SnZn3Se3Te (P3m1); DFT-PBEsol; hole mass (harmonic mean over directions): 0.251 m_e
MgCd4Te5 (I-4m2), -1% biaxial strain in the (001) plane; DFT-PBEsol; lowest optical phonon at the zone centre (negative if imaginary): 27.96 cm⁻¹
YK2BiSeS3 (Pm), on the lattice of YTl2BiSeS3; DFT-r2SCAN; mean distance to the nearest neighbour: 2.900 Å; mean distance from the K site to its 6 nearest neighbours: 3.244 Å
SnAlMo₄C₂ (P6̄m2); SCAN+rVV10 (remark: doubtful: it includes the strain energy of another functional's geometry); formation energy: -0.04 eV/atom